rev-vdW-DF2 + harmonic transition-state theory run on inward diffusion of F at the Pd(111) surface, the most weakly bound atom of an adsorbed layer of 5.0 F atoms/nm² (3 per cell), with the others left on the surface, from its most stable site on the surface to that 2.15 to 4.3 Å deep (remark: not checked against measurements; the saddle leads to a state with a displaced host atom) finished: log10 of the rate constant in s⁻¹ (200 °C) = -22.0, log10 of the rate constant in s⁻¹ (300 °C) = -16.0, log10 of the rate constant in s⁻¹ (400 °C) = -11.7
BEEF-vdW + harmonic transition-state theory on rescaled rev-vdW-DF2 geometries and vibrations run on inward diffusion of hydrogen at the Si-terminated (10-11) face of hexagonal MoSi2, 1.4 H atoms/nm², from its most stable site on the surface to that up to 2.15 Å deep, no tunneling (remark: not checked against measurements) finished: log10 of the rate constant in s⁻¹ (200 °C) = 1.6, log10 of the rate constant in s⁻¹ (300 °C) = 3.7, log10 of the rate constant in s⁻¹ (400 °C) = 5.2
BEEF-vdW + harmonic transition-state theory on rescaled rev-vdW-DF2 geometries and vibrations run on outward diffusive transport of C at the mixed Ni–Si termination of NiSi(010), axes b < a < c, 1.7 C atoms/nm², from its most stable site up to 2.15 Å deep to that on the surface (remark: not checked against measurements; a host atom moved far off its site; the saddle leads to a state with a displaced host atom) finished: log10 of the rate constant in s⁻¹ (200 °C) = 5.5, log10 of the rate constant in s⁻¹ (300 °C) = 6.8, log10 of the rate constant in s⁻¹ (400 °C) = 7.7
transition-state theory on r2SCAN+rVV10 run on amorphous SiO2 with one OH group per six Si atoms (Si36O75H6 model), reaction Si-OH + HBr → Si-Br + H2O of one molecule with one Si-OH bond, at one 1.61 Å bond picked for a low transition state, with the attacked Si bonded to 4 O, and the leaving O to 1 H and 1 Si at an angle of 125° to the bond (remark: not checked against measurements; the glass is a bond-switching model; may be several orders of magnitude too high; the highest of 2 saddles; no tunnelling or back reaction) finished: log10 of the rate constant in s⁻¹ (once the molecule is beside the bond, 25 °C) = -3.1, log10 of the rate per bond in s⁻¹ (in equilibrium with the gas at 1 bar, 25 °C) = -8.0
rev-vdW-DF2 + harmonic transition-state theory run on S ingress at the Si-terminated (10-12) face of NbSi2, 1.0 S atoms/nm², from its most stable site on the surface to that up to 2.15 Å deep (remark: not checked against measurements; a lower route may have been missed; rough, as the saddle is mainly a motion of other atoms; the saddle leads to a state with a displaced host atom) finished: log10 of the rate constant in s⁻¹ (200 °C) = -42.8, log10 of the rate constant in s⁻¹ (300 °C) = -33.1, log10 of the rate constant in s⁻¹ (400 °C) = -26.3
rev-vdW-DF2 + harmonic transition-state theory run on outward diffusive transport of N at the mixed Si–Ti termination of Ti5Si3(0001), the most weakly bound atom of an adsorbed layer of 10.4 N atoms/nm² (5 per cell), with the others left on the surface, from its most stable site up to 2.15 Å deep to that on the surface (remark: not checked against measurements; metastable, as a structure with one of the layer's atoms under the surface lies lower; the highest saddle may be that of a move along the surface; rough, as the saddle is mainly a motion of other atoms) finished: log10 of the rate constant in s⁻¹ (200 °C) = -26.0, log10 of the rate constant in s⁻¹ (300 °C) = -19.2, log10 of the rate constant in s⁻¹ (400 °C) = -14.4
RPBE + harmonic transition-state theory on rescaled rev-vdW-DF2 geometries and vibrations run on inward B transport at the spin-polarized, ferromagnetic Ni(100) surface, 1.8 B atoms/nm², from its most stable site on the surface to that up to 2.15 Å deep (remark: not checked against measurements) finished: log10 of the rate constant in s⁻¹ (200 °C) = 4.1, log10 of the rate constant in s⁻¹ (300 °C) = 5.7, log10 of the rate constant in s⁻¹ (400 °C) = 6.8
rev-vdW-DF2 + harmonic transition-state theory run on outward diffusion of F at the Al-terminated θ-CuAl2(001) surface, 1.4 F atoms/nm², from its most stable site up to 2.15 Å deep to that on the surface (remark: not checked against measurements) finished: log10 of the rate constant in s⁻¹ (200 °C) = 5.2, log10 of the rate constant in s⁻¹ (300 °C) = 6.6, log10 of the rate constant in s⁻¹ (400 °C) = 7.6
BEEF-vdW + harmonic transition-state theory on rescaled rev-vdW-DF2 geometries and vibrations run on outward transport of nitrogen atoms at the Al3Ti (110) facet terminated by aluminum, 1.4 N atoms/nm², from its most stable site 2.15 to 5 Å deep to that up to 2.15 Å deep (remark: not checked against measurements) finished: log10 of the rate constant in s⁻¹ (200 °C) = 0.4, log10 of the rate constant in s⁻¹ (300 °C) = 2.6, log10 of the rate constant in s⁻¹ (400 °C) = 4.1
BEEF-vdW + harmonic transition-state theory on rescaled rev-vdW-DF2 geometries and vibrations run on fluorine in-diffusion at Ru(10-10), 1.4 F atoms/nm², from its most stable site up to 2.15 Å deep to that 2.15 to 4.3 Å deep (remark: not checked against measurements; a host atom moved far off its site) finished: log10 of the rate constant in s⁻¹ (200 °C) = -13.1, log10 of the rate constant in s⁻¹ (300 °C) = -8.7, log10 of the rate constant in s⁻¹ (400 °C) = -5.6
RPBE + harmonic transition-state theory on rescaled rev-vdW-DF2 geometries and vibrations run on sulfur in-diffusion at Ti(0001), 1.9 S atoms/nm², from its most stable site up to 2.15 Å deep to that 2.15 to 4.3 Å deep (remark: not checked against measurements; magnetic, but relaxed without spin) finished: log10 of the rate constant in s⁻¹ (200 °C) = -1.7, log10 of the rate constant in s⁻¹ (300 °C) = 0.8, log10 of the rate constant in s⁻¹ (400 °C) = 2.6
transition-state theory on r2SCAN+rVV10 run on non-crystalline InGaZnO4, reaction Ga-O + H2O → Ga-OH + H-O of one molecule with one Ga-O bond, at one 1.91 Å bond picked for a low transition state, with the attacked Ga bonded to 5 O, and the leaving O to 2 Ga and 1 In at angles of 104° and 105° to the bond (remark: not checked against measurements; a learned potential made the glass; other bonds change too; the search is unsure in glasses with a metal; includes the molecule's move from another atom, where it may react more easily; a higher saddle may lie on the way; no tunnelling or back reaction) finished: log10 of the rate constant in s⁻¹ (once the molecule is beside the bond, 400 °C) = 6.5, log10 of the rate constant in s⁻¹ (once the molecule is beside the bond, 900 °C) = 9.4
transition-state theory on r2SCAN+rVV10 run on non-crystalline CaMgSi2O6, reaction Ca-O + H2 → Ca-H + H-O of one molecule with one Ca-O bond, at one 2.36 Å bond picked as typical, with the attacked Ca bonded to 6 O, and the leaving O to 1 Si, 1 Mg and 1 Ca at angles of 104° and 129° to the bond (remark: not checked against measurements; a learned potential made the glass; the search is unsure in glasses with a metal; the attacked bond doesn't fully break; no tunnelling or back reaction) finished: log10 of the rate constant in s⁻¹ (once the molecule is beside the bond, 400 °C) = -7.0, log10 of the rate per bond in s⁻¹ (in equilibrium with the gas at 1 bar, 400 °C) = -13.4, log10 of the rate constant in s⁻¹ (once the molecule is beside the bond, 900 °C) = 1.0, log10 of the rate per bond in s⁻¹ (in equilibrium with the gas at 1 bar, 900 °C) = -5.0
BEEF-vdW + harmonic transition-state theory on rescaled rev-vdW-DF2 geometries and vibrations run on surfaceward diffusion of O at C49-TiSi2(021) (Si termination), axes a < c < b, the most weakly bound atom of an adsorbed layer of 4.9 O atoms/nm² (4 per cell), with the others left on the surface, from its most stable site up to 2.37 Å deep to that on the surface (remark: not checked against measurements; the real surface would probably be partly covered by its own adatoms) finished: log10 of the rate constant in s⁻¹ (200 °C) = 10.9, log10 of the rate constant in s⁻¹ (300 °C) = 11.2, log10 of the rate constant in s⁻¹ (400 °C) = 11.5
rev-vdW-DF2 + harmonic transition-state theory run on near-surface diffusion of F deeper into Si/Ti-terminated TiSi(210), axes b < c < a, 1.0 F atoms/nm², from its most stable site up to 2.15 Å deep to that 2.15 to 4.3 Å deep (remark: not checked against measurements; a host atom moved far off its site; the saddle leads to a state with a displaced host atom) finished: log10 of the rate constant in s⁻¹ (200 °C) = 0.7, log10 of the rate constant in s⁻¹ (300 °C) = 2.8, log10 of the rate constant in s⁻¹ (400 °C) = 4.2
transition-state theory on r2SCAN+rVV10 run on non-crystalline Na2Si2O5, reaction Si-O + HF → Si-F + H-O of one molecule with one Si-O bond, at one 1.64 Å bond picked as typical, with the attacked Si bonded to 4 O, and the leaving O to 2 Si at an angle of 130° to the bond (remark: not checked against measurements; a learned potential made the glass; other bonds change too; the search is unsure in glasses with a metal; the highest of 2 saddles; includes the molecule's move from another atom, where it may react more easily; no tunnelling or back reaction) finished: log10 of the rate constant in s⁻¹ (once the molecule is beside the bond, 400 °C) = -0.9, log10 of the rate constant in s⁻¹ (once the molecule is beside the bond, 900 °C) = 5.1
transition-state theory on r2SCAN+rVV10 run on non-crystalline Si4O5N2, reaction Si-N + HCl → Si-Cl + H-N of one molecule with one Si-N bond, at one 1.73 Å bond picked as typical, with the attacked Si bonded to 2 O and 2 N, and the leaving N to 3 Si at angles of 123° and 125° to the bond (remark: not checked against measurements; a learned potential made the glass; may be several orders of magnitude too high; rough, as the saddle's unstable mode wasn't resolved; the attacked bond doesn't fully break; a higher saddle may lie on the way; no tunnelling or back reaction) finished: log10 of the rate constant in s⁻¹ (once the molecule is beside the bond, 25 °C) = 0.9, log10 of the rate per bond in s⁻¹ (in equilibrium with the gas at 1 bar, 25 °C) = -14.2
transition-state theory on r2SCAN+rVV10 run on non-crystalline LaAlO3, reaction Al-O + H2 → Al-H + H-O of one molecule with one Al-O bond, at one 1.78 Å bond picked for a low transition state, with the attacked Al bonded to 4 O, and the leaving O to 3 Al and 1 La at angles of 91°, 92° and 175° to the bond (remark: not checked against measurements; a learned potential made the glass; the search is unsure in glasses with a metal; the attacked bond doesn't fully break; no tunnelling or back reaction) finished: log10 of the rate constant in s⁻¹ (once the molecule is beside the bond, 400 °C) = 5.2, log10 of the rate per bond in s⁻¹ (in equilibrium with the gas at 1 bar, 400 °C) = -0.5, log10 of the rate constant in s⁻¹ (once the molecule is beside the bond, 900 °C) = 7.9, log10 of the rate per bond in s⁻¹ (in equilibrium with the gas at 1 bar, 900 °C) = 2.5
transition-state theory on r2SCAN+rVV10 run on hydrogenated amorphous SiC with 42 atomic percent hydrogen (simulated as Si40C44H60), reaction Si-CH3 + HBr → Si-Br + CH4 of one molecule with one Si-CH3 bond, at one 1.87 Å bond picked for a low transition state, with the attacked Si bonded to 1 H and 3 C, and the leaving C to 3 H and 1 Si at angles of 107°, 112° and 114° to the bond (remark: not checked against measurements; the glass is a bond-switching model; may be several orders of magnitude too high; a higher saddle may lie on the way; no tunnelling or back reaction) finished: log10 of the rate constant in s⁻¹ (once the molecule is beside the bond, 25 °C) = 1.5, log10 of the rate per bond in s⁻¹ (in equilibrium with the gas at 1 bar, 25 °C) = -7.7
BEEF-vdW + harmonic transition-state theory on rescaled rev-vdW-DF2 geometries and vibrations run on outward migration of nitrogen at Cu(100), the most weakly bound atom of an adsorbed layer of 5.1 N atoms/nm² (3 per cell), with the others left on the surface, from its most stable site up to 2.15 Å deep to that on the surface (remark: not checked against measurements) finished: log10 of the rate constant in s⁻¹ (200 °C) = 8.1, log10 of the rate constant in s⁻¹ (300 °C) = 8.9, log10 of the rate constant in s⁻¹ (400 °C) = 9.5
rev-vdW-DF2 + harmonic transition-state theory run on oxygen in-diffusion at Pt(111), the most weakly bound atom of an adsorbed layer of 4.2 O atoms/nm² (2 per cell), with the others left on the surface, from its most stable site on the surface to that up to 2.15 Å deep (remark: not checked against measurements) finished: log10 of the rate constant in s⁻¹ (200 °C) = -3.8, log10 of the rate constant in s⁻¹ (300 °C) = -0.9, log10 of the rate constant in s⁻¹ (400 °C) = 1.1
transition-state theory on r2SCAN+rVV10 run on non-crystalline GeSe, reaction Ge-Se + H2 → Ge-H + H-Se of one molecule with one Ge-Se bond, at one 2.4 Å bond picked as typical, with the attacked Ge bonded to 2 Se and 2 Ge, and the leaving Se to 2 Ge at an angle of 96° to the bond (remark: not checked against measurements; a learned potential made the glass; may be several orders of magnitude too high; no tunnelling or back reaction) finished: log10 of the rate constant in s⁻¹ (once the molecule is beside the bond, 25 °C) = -21.6, log10 of the rate per bond in s⁻¹ (in equilibrium with the gas at 1 bar, 25 °C) = -28.4
transition-state theory on r2SCAN+rVV10 run on non-crystalline Hf2Si2O5N2, reaction Hf-N + H2 → Hf-H + H-N of one molecule with one Hf-N bond, at one 2.05 Å bond picked for a low transition state, with the attacked Hf bonded to 4 O and 1 N, and the leaving N to 1 Si and 2 Hf at angles of 99° and 122° to the bond (remark: not checked against measurements; a learned potential made the glass; the search is unsure in glasses with a metal; the attacked bond doesn't fully break; no tunnelling or back reaction) finished: log10 of the rate constant in s⁻¹ (once the molecule is beside the bond, 400 °C) = 11.6, log10 of the rate per bond in s⁻¹ (in equilibrium with the gas at 1 bar, 400 °C) = 0.7, log10 of the rate constant in s⁻¹ (once the molecule is beside the bond, 900 °C) = 12.1, log10 of the rate per bond in s⁻¹ (in equilibrium with the gas at 1 bar, 900 °C) = 3.1
rev-vdW-DF2 + harmonic transition-state theory run on nitrogen in-diffusion at Mo(100), the most weakly bound atom of an adsorbed layer of 10.1 N atoms/nm² (8 per cell), with the others left on the surface, from its most stable site up to 2.15 Å deep to that 2.15 to 4.3 Å deep (remark: not checked against measurements) finished: log10 of the rate constant in s⁻¹ (200 °C) = -6.9, log10 of the rate constant in s⁻¹ (300 °C) = -3.5, log10 of the rate constant in s⁻¹ (400 °C) = -1.1
transition-state theory on r2SCAN+rVV10 run on non-crystalline Zr2Al2O7, reaction Al-O + H2 → Al-H + H-O of one molecule with one Al-O bond, at one 1.86 Å bond picked for a low transition state, with the attacked Al bonded to 5 O, and the leaving O to 2 Al and 2 Zr at angles of 90°, 132° and 140° to the bond (remark: not checked against measurements; a learned potential made the glass; the search is unsure in glasses with a metal; rough, as the saddle's unstable mode wasn't resolved; no tunnelling or back reaction) finished: log10 of the rate constant in s⁻¹ (once the molecule is beside the bond, 400 °C) = 10.6, log10 of the rate per bond in s⁻¹ (in equilibrium with the gas at 1 bar, 400 °C) = -4.1, log10 of the rate constant in s⁻¹ (once the molecule is beside the bond, 900 °C) = 11.6, log10 of the rate per bond in s⁻¹ (in equilibrium with the gas at 1 bar, 900 °C) = 0.3
BEEF-vdW + harmonic transition-state theory on rescaled rev-vdW-DF2 geometries and vibrations run on outward diffusion of O at the TiN(100) surface, the most weakly bound atom of an adsorbed layer of 5.6 O atoms/nm² (4 per cell), with the others left on the surface, from its most stable site up to 2.15 Å deep to that on the surface (remark: not checked against measurements; a host atom moved far off its site; a lower route may have been missed) finished: log10 of the rate constant in s⁻¹ (200 °C) = 10.2, log10 of the rate constant in s⁻¹ (300 °C) = 10.6, log10 of the rate constant in s⁻¹ (400 °C) = 10.9
r2SCAN+rVV10 + harmonic transition-state theory on rescaled rev-vdW-DF2 geometries and vibrations run on near-surface diffusion of F deeper into Al/Ru-terminated RuAl(110), the most weakly bound atom of an adsorbed layer of 5.3 F atoms/nm² (4 per cell), with the others left on the surface, from its most stable site on the surface to that up to 2.15 Å deep (remark: not checked against measurements; the slab may have a lower magnetic state) finished: log10 of the rate constant in s⁻¹ (200 °C) = -34.6, log10 of the rate constant in s⁻¹ (300 °C) = -26.4, log10 of the rate constant in s⁻¹ (400 °C) = -20.7
transition-state theory on r2SCAN+rVV10 run on Si-rich a-SiN:H with 13 at.% H (Si52N56H16 model), reaction Si-H + HBr → Si-Br + H2 of one molecule with one Si-H bond, at one 1.5 Å bond picked for a low transition state and for a low product, with the attacked Si bonded to 1 H, 2 N and 1 Si, and the leaving H to 1 Si (remark: not checked against measurements; the glass is a bond-switching model; may be several orders of magnitude too high; no tunnelling or back reaction) finished: log10 of the rate constant in s⁻¹ (once the molecule is beside the bond, 25 °C) = 8.3, log10 of the rate per bond in s⁻¹ (in equilibrium with the gas at 1 bar, 25 °C) = 5.9
RPBE + harmonic transition-state theory on rescaled rev-vdW-DF2 geometries and vibrations run on S diffusion toward the surface at the Si-terminated (011) face of RhSi in the MnP-type structure, axes b < a < c, 1.3 S atoms/nm², from its most stable site 2.15 to 4.3 Å deep to that up to 2.15 Å deep (remark: not checked against measurements; a whole plane shifted sideways, so it may depend on the slab's size; a lower route may have been missed; rough, as the saddle is mainly a motion of other atoms; the saddle leads to a state with a displaced host atom) finished: log10 of the rate constant in s⁻¹ (200 °C) = -4.0, log10 of the rate constant in s⁻¹ (300 °C) = -1.0, log10 of the rate constant in s⁻¹ (400 °C) = 1.1
RPBE + harmonic transition-state theory on rescaled rev-vdW-DF2 geometries and vibrations run on boron in-diffusion at Nb(110), 1.6 B atoms/nm², from its most stable site on the surface to that up to 2.15 Å deep (remark: not checked against measurements) finished: log10 of the rate constant in s⁻¹ (200 °C) = 5.7, log10 of the rate constant in s⁻¹ (300 °C) = 6.9, log10 of the rate constant in s⁻¹ (400 °C) = 7.8
BEEF-vdW + harmonic transition-state theory on rescaled rev-vdW-DF2 geometries and vibrations run on outward diffusive transport of O at the mixed Co–Si termination of CoSi2(110), the most weakly bound atom of an adsorbed layer of 9.9 O atoms/nm² (8 per cell), with the others left on the surface, from its most stable site 2.15 to 4.3 Å deep to that up to 2.15 Å deep (remark: not checked against measurements) finished: log10 of the rate constant in s⁻¹ (200 °C) = 6.2, log10 of the rate constant in s⁻¹ (300 °C) = 7.4, log10 of the rate constant in s⁻¹ (400 °C) = 8.2
rev-vdW-DF2 + harmonic transition-state theory run on inward diffusion of Cl at the Al-terminated Al3Ta(110) surface, 1.4 Cl atoms/nm², from its most stable site on the surface to that 2.15 to 5 Å deep (remark: not checked against measurements; rough, as the saddle is mainly a motion of other atoms; the saddle leads to a state with a displaced host atom) finished: log10 of the rate constant in s⁻¹ (200 °C) = -60.6, log10 of the rate constant in s⁻¹ (300 °C) = -48.0, log10 of the rate constant in s⁻¹ (400 °C) = -39.1